First-principles data

According to r2SCANh, Mg15HgTa8N24 in P1 has a theoretical electronic band gap of 3.71 eV.

According to an optimally tuned hybrid with spin-orbit coupling, ordered Mg₀.₂₅Zn₀.₇₅Se in I4̄2m, no. 121 has a theoretical electronic band gap of 3.24 eV.

At the HSE06 level, CsTmSiS4 in P212121 (remark: 4f levels left out) shows a theoretical electronic band gap of 4.03 eV.

According to HSE06, Lu₈Y₇TiO₁₈(O₂)₇ in P1, no. 1 has a theoretical electronic band gap of 3.03 eV.

According to DD-r2SCANH with spin-orbit coupling, Na₃GaS₃ in P2₁/c, no. 14 has a theoretical electronic band gap of 5.17 eV.

At the HSE06 level, Ag₂HgSiO₄ in Fmm2, no. 42 shows a theoretical electronic band gap of 1.15 eV.

According to r2SCANh, PbMg₇Hg₈O₁₆ in C2/m, no. 12 has a theoretical electronic band gap of 1.85 eV.

According to HSE06, LiGeSbTe₃ in P1, no. 1 has a theoretical electronic band gap of 0.42 eV.